DFT results

* V_N–H pair near the Si3N4/GaN heterointerface on the polar faces, 1.5 Å into amorphous Si3N4 from interface 1 (Ga face, (0001), of GaN): HSE (remark: one site in one model; a metastable level; the glass itself may hold the carrier; the passivant doesn't stay bonded at the defect; the defect moves or rebonds away from this site; this method missed its lab check) energy of the +1/0 transition level relative to the valence-band edge of GaN 0.91 eV
* C on N's site near the interface of Al2O3 on GaN(0001), 4.1 Å into the GaN from interface 1, the Ga face, (0001), of GaN against Al2O3: TASK (remark: one site in one model; the same calculation in HSE06 missed its lab check) energy of the 0/-1 transition level relative to the valence-band edge of GaN 0.36 eV